DFT results

| compound | symmetry | functional | result |
|---|---|---|---|
| CaMnO₄Si | No. 63 | r2SCAN+U | n-type DOS effective mass 0.45 m₀; CB effective density of states at 300 K 7.7e+18 cm⁻³; separation between the lowest conduction band and the next one of the same spin 1.13 eV; hole eff. mass 3.5 m₀; hole density-of-states effective mass 7.3 m₀; 300 K effective density of valence-band states NV 5e+20 cm⁻³ |
| Tl2MnGeSe4 | I-42m | r2SCAN+rVV10 | n-type DOS effective mass 0.41 m₀; CB effective density of states at 300 K 6.5e+18 cm⁻³; separation between the lowest conduction band and the next one of the same spin 1.13 eV; hole eff. mass 0.78 m₀; hole density-of-states effective mass 1.1 m₀; 300 K effective density of valence-band states NV 3e+19 cm⁻³ |
| Cs₂Li₂PuS₄ | No. 12 | r2SCAN+rVV10 | n-type DOS effective mass 7.1 m₀; CB effective density of states at 300 K 4.7e+20 cm⁻³; separation between the lowest conduction band and the next one of the same spin 0.06 eV; opposite-spin CB edge relative to the overall CB minimum 1.27 eV; hole eff. mass 1.7 m₀; hole density-of-states effective mass 4.2 m₀ |
| C38H38O4 | P-1 | r2SCAN+rVV10 | n-type DOS effective mass 2.0 m₀; CB effective density of states at 300 K 7e+19 cm⁻³; energy separation to the next conduction band 0.14 eV; hole eff. mass 2.8 m₀; hole density-of-states effective mass 3.7 m₀; 300 K effective density of valence-band states NV 1.8e+20 cm⁻³ |
| F₈HgLi₂Zr | No. 82 | r²SCAN | n-type DOS effective mass 1.0 m₀; CB effective density of states at 300 K 2.7e+19 cm⁻³; energy separation to the next conduction band 1.82 eV; hole eff. mass 20 m₀; hole density-of-states effective mass 30 m₀; 300 K effective density of valence-band states NV 4.1e+21 cm⁻³ |
| O₆RuScSr₂ | No. 12 | r²SCAN | n-type DOS effective mass 1.7 m₀; CB effective density of states at 300 K 5.6e+19 cm⁻³; separation between the lowest conduction band and the next one of the same spin 0.57 eV; hole eff. mass 2.9 m₀; hole density-of-states effective mass 4.5 m₀; 300 K effective density of valence-band states NV 2.4e+20 cm⁻³ |
| Ba4Mn3O7(BO3) | Amm2 | r2SCAN+U | n-type DOS effective mass 1.5 m₀; CB effective density of states at 300 K 4.6e+19 cm⁻³; separation between the lowest conduction band and the next one of the same spin 0.33 eV; hole eff. mass 4.9 m₀; hole density-of-states effective mass 7.4 m₀; 300 K effective density of valence-band states NV 5.1e+20 cm⁻³ |
| BaTiS4 | C2/c | r2SCAN+rVV10 | n-type DOS effective mass 6.1 m₀; CB effective density of states at 300 K 3.8e+20 cm⁻³; energy separation to the next conduction band 0.01 eV; hole eff. mass 1.3 m₀; hole density-of-states effective mass 3.0 m₀; 300 K effective density of valence-band states NV 1.3e+20 cm⁻³ |